{"formula": "SiCl₃OH* on Si-terminated tetragonal WSi₂(112) with O* preadsorbed at 12.9 nm⁻²", "case": "A = 1.24 nm²", "xc": "rev-vdW-DF2", "remark": "the surface itself rearranges; it may split as it lands; may include a further rebuilding of the surface", "d(O_ads–Si_surf), shortest [Å]": 1.88, "r(O–H) within the adsorbate [Å]": 1.03, "r(O–Si) within the adsorbate [Å]": 1.70, "maximum Si-Cl bond length within the adsorbate [Å]": 2.03}